[DD-RSH-CAM] ZrSiO4 (I41/amd), B dopant on an O site (remark: a charge may not be stable): no-phonon line energy for hole trapping by the defect in charge state +2 = 4.78 eV, relaxation energy for hole capture in charge state +2 = 2.04 eV, ⟨ħω⟩ (h⁺ capture, initial q = +2) = 83 meV, lower-bound Huang-Rhys factor for capture of a hole by the defect with charge +2 = 24.7, classical activation energy for non-radiative capture of a hole by the defect with charge +2 = 0.92 eV, PL peak position for radiative hole capture by the +2 charge state = 2.74 eV
[RPBE on r2SCAN geometries] NiAl (Pm-3m), vacancy-mediated Sb diffusion, starting pair Sb_Ni–V_Ni, lowest pair with Sb at Al's site, elemental or spontaneous-vacancy rich limits, no competing compounds (remark: the same calculation in r2SCAN missed its lab check; may not be converged with the cell's size; an upper bound; diffusion in real samples may be far faster): Q with thermal equilibrium vacancies (Ni-rich limit) = 2.71 eV, Q with thermal equilibrium vacancies (Al-rich limit) = 1.67 eV
[HSE06] HfSiO4 (I41/amd), La on Hf's site, net spin 1 μB at charge 0 and 0 μB at charge -1 (remark: the carrier changes its orbital on the way; from an extrapolated curve; such barriers missed their lab check, and real ones can be far lower): Eb,p (classical, CC diagram, q = -1 before capture) = 0.03 eV
[rev-vdW-DF2] Nb substituting for one Co atom at a depth of 0.1 Å in Co/Si-terminated CoSi(100) (remark: this method missed its lab check on pure metals; the clean slab may be magnetic): reaction energy for substituting Nb for Co, consuming solid Nb and forming ferromagnetic solid Co = 1.07 eV